Zr4Co2In5 [P2/m] was studied in r²SCAN, where its average net Bader charge per Zr atom equals 1.31 e, its average net Bader charge per Co atom equals -1.29 e and its average net Bader charge per In atom equals -0.53 e.
monoclinic BiAgK2F6 [P2_1/c] was studied in r²SCAN, where its average net Bader charge per K atom equals 0.90 e, its average net Bader charge per Ag atom equals 0.79 e, its average net Bader charge per Bi atom equals 2.20 e and its average net Bader charge per F atom equals -0.80 e.
Within r²SCAN, hexagonal RhTiP [P-62m] is found to have an average net Bader charge per Ti atom of 1.51 e, an average net Bader charge per Rh atom of -0.58 e and an average net Bader charge per P atom of -0.93 e.
orthorhombic Ga7Pd5Y [Imm2] was studied in r²SCAN, where its average net Bader charge per Y atom equals 1.75 e, its average net Bader charge per Pd atom equals -0.69 e and its average net Bader charge per Ga atom equals 0.24 e.
orthorhombic TiY [Pbcm] was studied in r²SCAN, where its average net Bader charge per Y atom equals 0.89 e and its average net Bader charge per Ti atom equals -0.89 e.
Within r²SCAN, TlBi4F13 [I-4] is found to have an average net Bader charge per Tl atom of 0.92 e, an average net Bader charge per Bi atom of 2.27 e and an average net Bader charge per F atom of -0.77 e.
Co2Fe3W(PO4)6 [R3] was studied in r2SCAN+U, where its average net Bader charge per Co atom equals 1.52 e, its average net Bader charge per Fe atom equals 2.07 e, its average net Bader charge per W atom equals 3.00 e, its average net Bader charge per P atom equals 3.90 e and its average net Bader charge per O atom equals -1.49 e.
Within r2SCAN+rVV10, triclinic C30H28F4N12O6 [P-1] is found to have an average net Bader charge per C atom of 0.55 e, an average net Bader charge per H atom of 0.19 e, an average net Bader charge per O atom of -1.22 e, an average net Bader charge per N atom of -0.98 e and an average net Bader charge per F atom of -0.69 e.